Calculated properties

r²SCAN run on La2Rh2H5 (Imma) finished: field gradient Vzz (La) = -0.51 ×10²¹ V/m², field gradient's asymmetry (La) = 0.53, quadrupole coupling size (La) = 2.53 MHz, highest NQR line (La) = 0.527 MHz
r²SCAN run on Bi2Sn2InPt7 (No. 139) finished: field gradient Vzz (Sn) = -21.1 ×10²¹ V/m², field gradient's asymmetry (Sn) = 0.00, field gradient Vzz (Bi) = -9.82 ×10²¹ V/m², field gradient's asymmetry (Bi) = 0.00, quadrupole coupling size (Bi) = 100 MHz, highest NQR line (Bi) = 16.7 MHz
r²SCAN run on TlPaB2O6 (No. 15) finished: field gradient Vzz (Tl) = 8.79 ×10²¹ V/m², field gradient's asymmetry (Tl) = 0.31, field gradient Vzz (Pa) = 6.74 ×10²¹ V/m², field gradient's asymmetry (Pa) = 0.90, field gradient Vzz (B) = 3.08 ×10²¹ V/m², field gradient's asymmetry (B) = 0.06
r²SCAN+U run on RbFeCl3·2H2O (No. 54) finished: field gradient Vzz (Rb) = -2.59 ×10²¹ V/m², field gradient's asymmetry (Rb) = 0.15, quadrupole coupling size (Rb) = 8.35 MHz, highest NQR line (Rb) = 4.19 MHz, field gradient Vzz (Fe) = 19.1 ×10²¹ V/m², field gradient's asymmetry (Fe) = 0.19
r²SCAN run on Cs2AgGa3F12 (R-3m) finished: field gradient Vzz (Cs) = -2.27 ×10²¹ V/m², field gradient's asymmetry (Cs) = 0.00, quadrupole coupling size (Cs) = 0.188 MHz, highest NQR line (Cs) = 0.040 MHz, field gradient Vzz (Ag) = 4.10 ×10²¹ V/m², field gradient's asymmetry (Ag) = 0.00
r²SCAN+rVV10 run on PaAg2Tl3Se6 (No. 12) finished: field gradient Vzz (Ag) = 0.74 ×10²¹ V/m², field gradient's asymmetry (Ag) = 0.39
r²SCAN run on SnAg2Mg2 (No. 127) finished: field gradient Vzz (Mg) = 1.42 ×10²¹ V/m², field gradient's asymmetry (Mg) = 0.36, quadrupole coupling size (Mg) = 6.85 MHz, highest NQR line (Mg) = 2.01 MHz, field gradient Vzz (Ag) = -3.43 ×10²¹ V/m², field gradient's asymmetry (Ag) = 0.39
r²SCAN run on CuIr9V2 (No. 123) finished: field gradient Vzz (V) = 0.41 ×10²¹ V/m², field gradient's asymmetry (V) = 0.00, quadrupole coupling size (V) = 0.518 MHz, highest NQR line (V) = 0.111 MHz, field gradient Vzz (Cu) = 0.73 ×10²¹ V/m², field gradient's asymmetry (Cu) = 0.00